C₂H₄/Co(0001), clean surface, molecular adsorption, coverage 1.19 nm⁻²
functional: rev-vdW-DF2
shortest C-Co bond length between adsorbate and surface: 2.05 Å